First-principles data

We ran r²SCAN on Sc3O (P-3m1) and found that its density is 3.31 g/cm³, its energy above competing phases is 71 meV/atom, its cohesive energy is 5.27 eV/atom and its states at Fermi level is 0.45 per eV per atom.